Simulation summary

Within r²SCAN, cubic V₆FeNi (space group Pm3̄) is found to have a formation energy of -0.1 eV atom⁻¹.
Within r²SCAN, Ba2PtSi (space group P21/m) is found to have a formation energy of -0.8 eV atom⁻¹.
Within r²SCAN, tetragonal Ca₅Cu₂In (space group I4/mcm) is found to have a formation energy of -0.2 eV atom⁻¹.
Within r²SCAN, monoclinic Y₄AsP₂S (space group P2/m) is found to have a formation energy of -2.0 eV atom⁻¹.
trigonal ZnAm₆Si₂S₁₄ (space group P3) was studied in r²SCAN, where its formation energy equals -1.6 eV atom⁻¹.
CaYAgTe2Se (space group Cmcm) was studied in r²SCAN+rVV10, where its formation energy equals -1.4 eV atom⁻¹.
Within r²SCAN, orthorhombic Nd₂ReC₂ (space group Pnma) is found to have a formation energy of -0.4 eV atom⁻¹.
tetragonal Ti₂CuAs₃ (space group P4̄m2) was studied in r²SCAN, where its formation energy equals -0.6 eV atom⁻¹.
Within r²SCAN, MnNi2Rh3 (space group Cmmm) is found to have a formation energy of -0.1 eV atom⁻¹.
Cs2CuH3 (space group P63/mmc) was studied in r²SCAN+rVV10, where its formation energy equals -0.2 eV atom⁻¹.
Within r²SCAN, FeCoPt (space group I4mm) is found to have a formation energy of -0.2 eV atom⁻¹.
Within r²SCAN+rVV10, tetragonal sodium tetraphenylborate (space group I4̄2m) is found to have a formation energy of 0.0 eV atom⁻¹.